formula	space group	case	functional	remark	result
Al4PdAg3Mg2	P1, triclinic	-	r2SCAN	-	density 5.723 g/cm³; mean distance to the nearest neighbour 2.652 Å; lattice constant a 5.290 Å; lattice constant b 5.307 Å; lattice constant c 6.947 Å; mean distance from Ag to its 11 nearest neighbours 2.865 Å
KLiZnTe2	C2/m	-	PBEsol	-	formation energy -0.8 eV/atom
Sc4C3	I-43d	Ge substituting for C, 1 in 12	r2SCAN	-	substitution energy 1.2 eV
AlPt4Sr2Ge3	P-4m2, tetragonal	-	HSE12	-	density of states within about 0.4 eV of the Fermi level 0.401 states/eV per atom
NpOs2Si2	I4/mmm	(100) surface, 6.2 Å film	HSE06	-	density of states within about 0.2 eV of the Fermi level 0.389 states/eV per atom; spin polarisation near the Fermi level 21.08 %; largest spin moment on one atom 3.905 μB
Li2LaAlO4	I-42m	Cd substituting for Li, 1 in 8	PBEsol	doubtful	substitution energy 4.6 eV
Ag4AuPd	C2/m, monoclinic	neutral vacant Ag site (next to 7 Ag, 2 Au and 3 Pd), 36-atom cell	PBEsol	-	density of states within about 0.4 eV of the Fermi level 0.286 states/eV per atom
GaCoMo	I4mm, tetragonal	-	vdW-DF2	doubtful: it includes the strain energy of another functional's geometry	formation energy 0.1 eV/atom